Simulation summary

RPBE predicts that a near-interface Ge DB (three O back bonds) in nitrided GeO2 on Ge(001) (5.1 Å into the amorphous GeO2 from interface 1, total charge 0, reaction: Ge• + HF → Ge-F + H) (remark: one path at one site in one model; not checked against measurements) has an E(separated products) − E(separated reactants) of 1.12 eV.
LC-ωPBE predicts that the Si dangling bond with one Ge, one O and one Si neighbour near the interface of HfO2/SiO2 on (001)-oriented Si0.75Ge0.25 strained to Si (0.6 Å into the Si0.75Ge0.25 from interface 1, the upper (001) face of Si0.75Ge0.25 against SiO2, total charge 0, reaction: Si• + HF → Si-F + H) (remark: one path at one site in one model; an end point may not be fully relaxed; not checked against measurements) has an E(separated products) − E(separated reactants) of -0.20 eV.